First-principles data

According to hybrid DFT (HSE06), ordered CuHgInTe0.5S2.5 (P1) (remark: doubtful: it includes the strain energy of another functional's geometry) has an alloy formation enthalpy from the Cm parent compounds CuHgInTe3 and CuHgInS3 of 18.75 meV/atom.

According to r2SCAN+D4, ordered CuHgInTe1.5S1.5 (P1) has an alloy formation enthalpy from the Cm parent compounds CuHgInTe3 and CuHgInS3 of 26.12 meV/atom.

According to hybrid DFT (HSE06), CuHgInTe2S (P1) (remark: doubtful: it includes the strain energy of another functional's geometry) has an alloy formation enthalpy from the Cm parent compounds CuHgInTe3 and CuHgInS3 of 20.29 meV/atom.